Computed values

According to r²SCAN, Co$_{2}$RhS$_{4}$ in Imma has an atomic volume of 16.0 Å^3/atom.
At the HSE06 level, La$_{3}$Au$_{3}$Bi$_{4}$ in I$\bar{4}$3d shows a calculated minimum direct energy gap of 0.80 eV.
At the PBEsol level, Al$_{3}$Si(211) surface in Pm$\bar{3}$m shows an electron work function of 4.20 eV.
At the r²SCAN level, Hf$_{3}$ZrC$_{4}$ in Pm$\bar{3}$m shows a formation enthalpy of -1.06 eV atom⁻¹.
According to HSE06, Ga$_{2}$SbP in I$\bar{4}$2d has a formation enthalpy of -0.35 eV atom⁻¹.
According to r2SCAN, quasi-harmonic to first order, chalcopyrite CdSiAs2 in I-42d has a direction-averaged linear expansion coefficient α$_{L}$(300 K) computed with the r2SCAN functional of 5.9 10⁻⁶/K, a mean linear CTE (300–1000 K, r2SCAN) of 6.5 10⁻⁶/K, a r2SCAN-calculated mean Grüneisen constant at 300 K of 0.75, an α$_{V}$ B$_{T}$ (300 K, r²SCAN) of 1.18 MPa/K, a r2SCAN lattice thermal expansion coefficient (1/a)(da/dT) at 300 K of 8.4 10⁻⁶/K and a r2SCAN b-axis CTE at 300 K of 8.4 10⁻⁶/K.
At the G0W0 from r2SCAN level, Au$_{2}$In$_{4}$Bi in R$\bar{3}$m (start: r²SCAN) shows a τ$_{e}$ at 2 eV (G₀W₀) of 12.8 fs, an electron IMFP at 2 eV (G0W0) of 12.4 nm, a τ$_{h}$ at 2 eV (G₀W₀) of 7.6 fs, a hot-hole inelastic mean free path λ$_{h}$ at 2 eV from one-shot GW of 6.0 nm and an electron IMFP at 5 eV (G0W0) of 2.9 nm.
According to r2SCAN+rVV10, the (021) surface of TlNbSe3 in P21/c has a surface formation energy of 0.31 J/m2.
At the r²SCAN level, WMoAl2B2 in Amm2 shows an atomic volume of 11.5 Å^3/atom.
At the HSE06 level, Ag2CdSnTe4 in I-4 shows a calculated minimum direct energy gap of 0.75 eV.
According to r²SCAN, HfTaZnGa$_{4}$Ge in P2 has a compression modulus of 128 GPa.
According to HSE06 with spin-orbit coupling, hexagonal HgO has an E$_{g}$^dir − E$_{g}$ (HSE06+SOC) of 0.23 eV, a valley splitting Δ$_{v}$ of the valence band edge at the HSE06 level of 64 meV and a HSE06 Rashba fraction of the CBM spin texture of 0.00 %.